First-principles data

Within DFT-r2SCAN, tetragonal CaCu4Al8 (I4/mmm, tetragonal) is found to have a magnitude of the Cu quadrupole coupling constant of 10.5 MHz and a highest NQR transition frequency for Cu of 5.58 MHz.